the reaction SiH3CH3* → CH3* + SiH3* on Si-terminated tetragonal MoSi2(112) precovered with 19.4 Mo per nm², 1.24 nm² cell; harmonic transition-state theory on rev-vdW-DF2 (remark: this method missed its lab check on clean surfaces' barriers); log10 of the reaction probability per collision from the gas (300 °C): 0.0
the reaction CH3CH2OH* → CH2CH2OH* + H* on Ir(111) precovered with 1.9 (MeCp) per nm², 1.61 nm² cell; harmonic transition-state theory on r2SCAN+rVV10//rev-vdW-DF2 (remark: the same calculation in rev-vdW-DF2 missed its lab check on clean surfaces' barriers; any barrier to entering the layer is left out); log10 of the reaction probability per collision from the gas (300 °C, if the layer doesn't block it): -3.5
reaction MoCp2Cl2* → MoCpCl2* + (Cp)* on Mo(110) precovered with 3.4 C2H5 per nm², slab cell with a surface area of 1.75 nm²; harmonic transition-state theory on optB88-vdW//rev-vdW-DF2 (remark: the same calculation in rev-vdW-DF2 missed its lab check on clean surfaces' barriers; any barrier to entering the layer is left out; only an estimate, as no saddle converged; may be too fast, as any rise to the separated fragments isn't counted); log10 of the reaction probability per collision from the gas (300 °C, if the layer doesn't block it): 0.0
the reaction Ru(C6H6)(chd)* → Ru(cyclo[CCHCHCHCHCH])(chd)* + H* on Ru(0001) precovered with 7.5 CO per nm², 1.59 nm² cell, chd: 1,3-cyclohexadiene; harmonic transition-state theory on RPBE//rev-vdW-DF2 (remark: any barrier to entering the layer is left out); log10 of the reaction probability per collision from the gas (300 °C, if the layer doesn't block it): -21.1
reaction Al(C2H5)3* → Al(C2H5)2* + C2H5* on Al-terminated γ-TiAl(110) precovered with 8.8 CH3 per nm², slab cell with a surface area of 1.37 nm²; harmonic transition-state theory on RPBE//rev-vdW-DF2 (remark: the layer has a lower arrangement that the search missed; the surface itself rearranges; the search may have missed a lower arrangement of the layer; may include a further rebuilding of the surface; the layer is metastable; may be too fast, as any rise to the separated fragments isn't counted); log10 of the reaction probability per collision from the gas (300 °C, if the layer doesn't block it): -40.3
the reaction RhCl(CO)2* → Rh(CO)2* + Cl* on Rh(211) precovered with 7.5 CO per nm², 1.07 nm² cell; harmonic transition-state theory on optB88-vdW//rev-vdW-DF2 (remark: the same calculation in rev-vdW-DF2 missed its lab check on clean surfaces' barriers; any barrier to entering the layer is left out; may be too fast, as any rise to the separated fragments isn't counted); log10 of the reaction probability per collision from the gas (300 °C, if the layer doesn't block it): 0.0
surface reaction Ti(CH3)Cl3* → TiCl3* + CH3* over Si-terminated C54-phase TiSi2(111) pre-covered by 5.9 I atoms per square nanometre, slab cell with a surface area of 1.36 nm²; harmonic transition-state theory on RPBE//rev-vdW-DF2 (remark: the layer has a lower arrangement that the search missed; any barrier to entering the layer is left out; only an estimate, as no saddle converged; may be too fast, as any rise to the separated fragments isn't counted); log10 of the reaction probability per collision from the gas (300 °C, if the layer doesn't block it): -16.9
reaction Ru(acac)3* → Ru(CH3C(O)CC(CH3)O)(acac)2* + H* on Al-terminated RuAl(100) precovered with 11.2 H per nm², 1.61 nm² cell, acac: acetylacetonate; harmonic transition-state theory on rev-vdW-DF2 (remark: this method missed its lab check on clean surfaces' barriers; the barrier may be far too high, as the path may not begin at the reactant's lowest pose; any barrier to entering the layer is left out; may be too fast, as any rise to the separated fragments isn't counted); log10 of the reaction probability per collision from the gas (300 °C, if the layer doesn't block it): 0.0